hexagonal HfPdAs [P-62m, #189] by r2SCAN → ρ_calc 11.77 g/cm³, formation energy with respect to competing phases 109 meV atom⁻¹, E_coh per atom 5.30 eV/atom, DOS at the Fermi level 0.56 per eV per atom